Simulation summary

We ran HSE06@PBE on hexagonal WO3 in No. 191 and found that its calculated smallest direct gap is 2.929 eV. Experiment gives WO3 (P21/c) a smallest direct gap of 3.5 eV (direct optical gap, photoelectrochemical).